Simulation summary

Formula; Symmetry; System; Functional; Density of states within about 0.2 eV of the Fermi level [states/eV per atom]
LaNb₂Al₄; I4/mmm; (100) surface plane, film thickness 10.5 Å; r²SCAN+SOC; 0.664
CoAu₃Al₆; P3m1; -; LDA; 0.218